With DFT-r2SCAN, we obtain for the (001) face of monoclinic MgPdSi [P21/c] (Pd-terminated, with Mg beneath) an outward shift δz of outer Pd atoms with respect to mid-slab of -0.16 Å.
With DD-RSH-CAM, we obtain for a vacant O site in tetragonal Ba4Zr3O10 [I4/mmm] (site 4e at 0 0 0.07) (remark: further charges may be stable) a trap level E_t − E_v (+2/+1) of 4.22 eV, a trap depth E_c − E_t (+2/+1) of 1.68 eV, a trap level E_t − E_v (+1/0) of 5.01 eV and a trap depth E_c − E_t (+1/0) of 0.89 eV.
With DFT-r2SCAN, we obtain for the (010) face of orthorhombic YAlS3 [Pnma] (terminated by half a layer of Al, with S beneath) an E_CBM − E_SS (lowest unoccupied surface state) of 0.12 eV and a mean tensile surface stress (τ_11 + τ_22)/2 of -0.4 N/m.
With DFT-r2SCAN, we obtain for a single sulfur impurity atom in orthorhombic zirconium disilicide [Cmcm] (remark: it replaces Si) an enthalpy of dissolution per solute atom at saturation of 2.30 eV and a volume difference relative to the pure host of 3.1 Å³ per solute atom.
Calculations on the (010) face of orthorhombic ordered Hg0.25Zn0.75S [Pmn21] (HgZnS-terminated, with S beneath) with DFT-r2SCAN yield a surface energy per unit area of 0.38 J/m^2.
Calculations on the (210) surface of Zn3BeTe4 [P-43m] (ending in half a plane of Zn over Te, Zn (out of ZnBe) and Te, from the bulk band edges) with DFT-HSE06 yield an electron affinity of 2.44 eV.
Calculations on Mg2In2S5 [P-3m1] with r2SCAN+rVV10 yield an E_exf of 16.2 meV Å⁻², an exfoliation energy of 23 meV atom⁻¹, a monolayer ionization potential of 5.98 eV, an E_vac − E_CBM (monolayer) of 4.08 eV and a monolayer thickness t (top to bottom atomic plane) of 12.61 Å.
With DFT-r2SCAN, we obtain for the (0001) face of hexagonal Zr5Al3C [P63/mcm] (terminated by half a layer of Zr2C, with Zr3Al3 beneath) a workfunction of 3.46 eV.
Calculations on the (10-10) face of trigonal La6FeGe2S14 [P3] (terminated by half a layer of Fe, with S beneath, from the bulk band edges) with DFT-r2SCAN yield an electron affinity of 3.58 eV.
With r2SCAN+rVV10, we obtain for the (001) face of tetragonal RbSn2Br5 [I4/mcm] (terminated by half a layer of Rb, with 2 Br beneath) a surface energy per unit area of 0.24 J/m^2.
Calculations on the (001) surface of In2TeS2 [I41md] (ending in half a plane of In over Te) with r2SCAN+rVV10 yield a workfunction of 5.33 eV.
Calculations on the (1-12) face of triclinic ordered GeSe0.875S0.125 [P-1] (terminated by 4 Se, with Se3S beneath) with r2SCAN+rVV10 yield a surface energy per unit area of 0.37 J/m^2.
Calculations on a dilute Mn solute in Sc5S6 [C2/m] with DFT-r2SCAN (remark: it replaces Sc) yield an enthalpy of dissolution per solute atom at saturation of 0.24 eV, a volume difference relative to the pure host of 0.2 Å³ per solute atom and a μ_solute of 4.3 μB.
With DFT-r2SCAN, we obtain for hole self-trapping in orthorhombic ordered Ba0.5Ca0.5O [Pnma] a polaron binding energy of 0.44 eV, a level position above the VBM of 1.22 eV and a strain energy of the distorted lattice of 0.78 eV.
With DFT-r2SCAN, we obtain for diffusion of La-site Zn via La vacancies in hexagonal lanthanum sesquioxide [P-3m1] (-4 charge state) (remark: The guest and the vacancy have formal charges of one sign, so they may repel, and be kept together only by the definition) a 2D migration barrier in the (0 0 1) plane of 1.36 eV, a maximum E_saddle among steps that move the dopant of 0.71 eV and an upper bound to the energy barrier for migration in three dimensions of 1.53 eV.
Calculations on the (10-2) surface of BiAsTe3 [P21/m] (ending in Te over BiTe, As and Te) with r2SCAN+rVV10 yield a surface energy per unit area of 0.34 J/m^2.
Calculations on La on Al's site next to Si on Al's site in alpha-Al2O3 [R-3c] with DFT-r2SCAN (remark: some electrons of La_Al–Si_Al(-3) may be the host's own) yield a metastable trap level E_t − E_v (-2/-3) of 6.71 eV.
With r2SCAN+rVV10, we obtain for the (001) face of tetragonal MgInGaTe4 [I-4] (terminated by half a layer of In, with 2 Te beneath, from the bulk band edges) an electron affinity of 3.54 eV.
Calculations on a neutral vacant Zr site in cubic Zr3Al2O [P4132] (Zr-rich) with DFT-r2SCAN yield a ΔE_f without atomic relaxation of 2.76 eV and a net magnetic moment change Δμ of 0.0 μB.
Calculations on the (101) face of orthorhombic Nd2Ni2Al [Immm] (terminated by half a layer of Al, with Nd beneath) with DFT-r2SCAN yield a surface energy per unit area of 1.36 J/m^2.
Calculations on the (010) face of orthorhombic La8Nb7O22 [Ccc2] (NbO2-terminated, with La2O2 beneath) with DFT-r2SCAN yield a surface energy per unit area of 1.56 J/m^2.
With DFT-r2SCAN, we obtain for a randomly mixed alloy of NixPd1−xSi (x = 0.5) [Pnma] a formation enthalpy of -0.46 eV per atom.
With r2SCAN+rVV10, we obtain for tetragonal AgIn2AsTe2 [I-4m2] a minimum In–As interatomic distance of 2.66 Å and a minimum Ag–Te interatomic distance of 2.76 Å.
Calculations on the (101) face of alpha-moly disilicide [I4/mmm] (Si-terminated, with Mo beneath) with DFT-r2SCAN yield a surface energy per unit area of 2.34 J/m^2.
Calculations on the (110) surface of Sc11Si10 [I4/mmm] (ending in Si over 4 Sc) with DFT-r2SCAN yield a workfunction of 3.34 eV.
With r2SCAN+U, we obtain for a randomly mixed alloy of GdVxGa1−xO3 (x = 0.75) [Pnma] a mixing enthalpy ΔH_mix of 1.5 meV atom⁻¹, an alloy interaction parameter of 0.039 eV per shared site, a net spin magnetic moment per atom of 1.10 μ_B/atom, a ρ of 7.56 g cm⁻³ and a volume in excess of the Vegard's law prediction of 0.0 %.
Calculations on the (011) surface of SrCuO2(O2) [P-1] (ending in O over SrO, from the bulk band edges) with DFT-HSE06 yield an ionisation energy of 6.65 eV.
Calculations on the (001) surface of CuGa3As2Te2 [P-4m2] (ending in half a plane of Cu over Te) with r2SCAN+rVV10 yield a surface energy per unit area of 0.56 J/m^2.
With r2SCAN+rVV10 with HSE06 band edges, we obtain for a vacant Be site in tetragonal BeCdSn2As4 [I-4] (in the growth that favours it most) (remark: further charges may be stable) a charge-state +2 formation energy (E_F at the VB maximum) of 1.96 eV, a charge-state 0 formation energy (E_F at the VB maximum) of 1.57 eV, a charge-state -1 formation energy (E_F at the VB maximum) of 1.75 eV and a charge-state -2 formation energy (E_F at the VB maximum) of 1.91 eV.
With r2SCAN+U, we obtain for the (010) face of triclinic nickel(II) metavanadate (terminated by 3 O, with V beneath) an occupied surface-state level above the bulk VBM of 0.11 eV and a mean tensile surface stress (τ_11 + τ_22)/2 of -0.4 N/m.
With DFT-r2SCAN, we obtain for the (100) face of orthorhombic PdSi2 [Cmce] (terminated by half a layer of Si, with Pd beneath) a mean tensile surface stress (τ_11 + τ_22)/2 of 1.5 N/m.
Calculations on the (10-11) surface of GdTa7O19 [P-6c2] (ending in half a plane of O over TaO, Ta (out of TaO), GdO2 (out of GdTaO3), O, 2 O (out of 3 O), O, Ta2O3, O, 2 O, O, Ta2O2, TaO, TaO and GdTaO3 and, on the other side, ending in O (out of 3 O) over TaO (out of GdTaO3), O (out of TaO), Ta2O2, O, half a plane of O and O) with DFT-r2SCAN yield an averaged surface energy E_surf of 1.24 J/m^2 and an azimuthally averaged mean surface stress (tensile > 0) of 1.0 N/m.